Calculated properties

1. Y6SnTe3S2 in C2/m: r2SCAN+rVV10 yttrium 4d density of states at the Fermi energy per eV per yttrium atom 0.70, tin 5s density of states at the Fermi energy per eV per tin atom 0.006, tin 5p density of states at the Fermi energy per eV per tin atom 0.17, tellurium 5s density of states at the Fermi energy per eV per tellurium atom 0.005, tellurium 5p density of states at the Fermi energy per eV per tellurium atom 0.088, sulfur 3p density of states at the Fermi energy per eV per sulfur atom 0.042
2. Cu3Co4O12 in Im-3: r2SCAN+U copper 3d density of states at the Fermi energy per eV per copper atom 0.15, cobalt 3d density of states at the Fermi energy per eV per cobalt atom 0.84, oxygen 2p density of states at the Fermi energy per eV per oxygen atom 0.57
3. Sc2Y3Sb3 in P63/mcm: r2SCAN+rVV10 yttrium 4d density of states at the Fermi energy per eV per yttrium atom 0.71, scandium 3d density of states at the Fermi energy per eV per scandium atom 0.96, antimony 5s density of states at the Fermi energy per eV per antimony atom 0.005, antimony 5p density of states at the Fermi energy per eV per antimony atom 0.059
4. In5RhTb in P4/mmm: r²SCAN terbium 5d density of states at the Fermi energy per eV per terbium atom 0.39, rhodium 4d density of states at the Fermi energy per eV per rhodium atom 0.33, indium 5s density of states at the Fermi energy per eV per indium atom 0.043, indium 5p density of states at the Fermi energy per eV per indium atom 0.20
5. Au5Y4Ba in P4/mmm: r²SCAN barium 5d density of states at the Fermi energy per eV per barium atom 0.80, yttrium 4d density of states at the Fermi energy per eV per yttrium atom 0.71, gold 5d density of states at the Fermi energy per eV per gold atom 0.075
6. CuRhTa2 in P4mm: r²SCAN tantalum 5d density of states at the Fermi energy per eV per tantalum atom 0.63, rhodium 4d density of states at the Fermi energy per eV per rhodium atom 0.53, copper 3d density of states at the Fermi energy per eV per copper atom 0.091
7. ZnCuCa3 in C2/m: r²SCAN calcium 3d density of states at the Fermi energy per eV per calcium atom 0.64, copper 3d density of states at the Fermi energy per eV per copper atom 0.058, zinc 3d density of states at the Fermi energy per eV per zinc atom 0.007
8. Ta2SnTe4 in P21/c: r2SCAN+rVV10 tin 5s density of states at the Fermi energy per eV per tin atom 0.004, tin 5p density of states at the Fermi energy per eV per tin atom 0.016, tantalum 5d density of states at the Fermi energy per eV per tantalum atom 0.065, tellurium 5s density of states at the Fermi energy per eV per tellurium atom 0.001, tellurium 5p density of states at the Fermi energy per eV per tellurium atom 0.013
9. Ir2Rh3Nb3 in Pmmm: r²SCAN niobium 4d density of states at the Fermi energy per eV per niobium atom 1.01, rhodium 4d density of states at the Fermi energy per eV per rhodium atom 0.55, iridium 5d density of states at the Fermi energy per eV per iridium atom 0.45
10. GaInPd2 in P63/mmc: r²SCAN palladium 4d density of states at the Fermi energy per eV per palladium atom 0.15, indium 5s density of states at the Fermi energy per eV per indium atom 0.036, indium 5p density of states at the Fermi energy per eV per indium atom 0.28, gallium 4s density of states at the Fermi energy per eV per gallium atom 0.060, gallium 4p density of states at the Fermi energy per eV per gallium atom 0.27
11. Sr4Pd3Sn in Pmm2: r²SCAN strontium 4d density of states at the Fermi energy per eV per strontium atom 0.45, palladium 4d density of states at the Fermi energy per eV per palladium atom 0.16, tin 5s density of states at the Fermi energy per eV per tin atom 0.018, tin 5p density of states at the Fermi energy per eV per tin atom 1.05
12. Cu5AlSi2 in Pbam: r²SCAN copper 3d density of states at the Fermi energy per eV per copper atom 0.097, aluminum 3p density of states at the Fermi energy per eV per aluminum atom 0.18, silicon 3p density of states at the Fermi energy per eV per silicon atom 0.37